{"compound": "Pd6YZn6", "space_group": "Immm", "method": "r2SCAN", "per-atom electron population of the occupied Y(4d) states": 2.1, "centre of gravity of the occupied Y 4d states with respect to the Fermi energy [eV]": -3.01, "per-atom electron population of the occupied Pd(4d) states": 9.5, "centre of gravity of the occupied Pd 4d states with respect to the Fermi energy [eV]": -3.04, "per-atom electron population of the occupied Zn(3d) states": 10, "centre of gravity of the occupied Zn 3d states with respect to the Fermi energy [eV]": -7.59}
{"compound": "AlB2Mn2O8Y", "space_group": "Pc", "method": "r2SCAN+U", "per-atom electron population of the occupied B(2p) states": 1.0, "occupied B 2p band centre relative to the VBM [eV]": -6.09, "per-atom electron population of the occupied O(2p) states": 5.1, "occupied O 2p band centre relative to the VBM [eV]": -4.23}
{"compound": "CaLa2NpN4", "space_group": "Fmm2", "method": "r2SCAN", "per-atom electron population of the occupied La(5d) states": 1.4, "occupied La 5d band centre relative to the VBM [eV]": -2.72, "per-atom electron population of the occupied La(4f) states": 0.2, "occupied La 4f band centre relative to the VBM [eV]": -2.23, "per-atom electron population of the occupied Np(6d) states": 1.8, "occupied Np 6d band centre relative to the VBM [eV]": -2.85}
{"compound": "AgInSe3Zr", "space_group": "P21/m", "method": "r2SCAN+rVV10", "per-atom electron population of the occupied Ag(4d) states": 9.7, "occupied Ag 4d band centre relative to the VBM [eV]": -4.78, "per-atom electron population of the occupied In(5s) states": 1.9, "occupied In 5s band centre relative to the VBM [eV]": -3.48, "per-atom electron population of the occupied In(5p) states": 1.0, "per-atom electron population of the occupied Zr(4d) states": 2.7}
{"compound": "KNa2NiO2", "space_group": "P21/c", "method": "r2SCAN", "per-atom electron population of the occupied K(3p) states": 6.0, "occupied K 3p band centre relative to the VBM [eV]": -15.17, "per-atom electron population of the occupied Ni(3d) states": 8.5, "occupied Ni 3d band centre relative to the VBM [eV]": -1.90, "per-atom electron population of the occupied O(2p) states": 5.3, "occupied O 2p band centre relative to the VBM [eV]": -3.65}
{"compound": "Ca2InLaO", "space_group": "P4/mmm", "method": "r2SCAN", "per-atom electron population of the occupied La(5d) states": 2.1, "centre of gravity of the occupied La 5d states with respect to the Fermi energy [eV]": -2.28, "per-atom electron population of the occupied La(4f) states": 0.1, "centre of gravity of the occupied La 4f states with respect to the Fermi energy [eV]": -2.78, "per-atom electron population of the occupied In(5s) states": 1.4, "centre of gravity of the occupied In 5s states with respect to the Fermi energy [eV]": -5.41}
{"compound": "MgO14P4V3", "space_group": "P21/c", "method": "r2SCAN+U", "per-atom electron population of the occupied V(3d) states": 3.5, "occupied V 3d band centre relative to the VBM [eV]": -1.03, "per-atom electron population of the occupied P(3p) states": 1.0, "occupied P 3p band centre relative to the VBM [eV]": -8.06, "per-atom electron population of the occupied O(2p) states": 4.9, "occupied O 2p band centre relative to the VBM [eV]": -5.92}
{"compound": "C14H34CuN4O18S2", "space_group": "P-1", "method": "r2SCAN+rVV10", "per-atom electron population of the occupied C(2p) states": 2.8, "occupied C 2p band centre relative to the VBM [eV]": -5.27, "per-atom electron population of the occupied O(2p) states": 5.0, "occupied O 2p band centre relative to the VBM [eV]": -4.37, "per-atom electron population of the occupied S(3p) states": 1.2, "occupied S 3p band centre relative to the VBM [eV]": -6.84}
{"compound": "Br4NaV", "space_group": "P-1", "method": "r2SCAN+U+rVV10", "per-atom electron population of the occupied V(3d) states": 3.4, "occupied V 3d band centre relative to the VBM [eV]": -1.86, "per-atom electron population of the occupied Br(4p) states": 5.5, "occupied Br 4p band centre relative to the VBM [eV]": -2.13}
{"compound": "Ag2Ge4Pd2Sr3", "space_group": "Immm", "method": "r2SCAN", "per-atom electron population of the occupied Ge(4p) states": 3.4, "centre of gravity of the occupied Ge 4p states with respect to the Fermi energy [eV]": -2.61}
{"compound": "I6In2LiSc", "space_group": "R3", "method": "r2SCAN+rVV10", "per-atom electron population of the occupied Sc(3d) states": 1.6, "per-atom electron population of the occupied In(5s) states": 2.0, "occupied In 5s band centre relative to the VBM [eV]": -2.59, "per-atom electron population of the occupied In(5p) states": 0.9, "per-atom electron population of the occupied I(5p) states": 5.4, "occupied I 5p band centre relative to the VBM [eV]": -2.01}
{"compound": "C9H7FeO4", "space_group": "P-1", "method": "r2SCAN+rVV10", "per-atom electron population of the occupied Fe(3d) states": 6.8, "occupied Fe 3d band centre relative to the VBM [eV]": -1.88, "per-atom electron population of the occupied H(1s) states": 0.7, "occupied H 1s band centre relative to the VBM [eV]": -6.72, "per-atom electron population of the occupied C(2p) states": 2.6, "occupied C 2p band centre relative to the VBM [eV]": -5.94}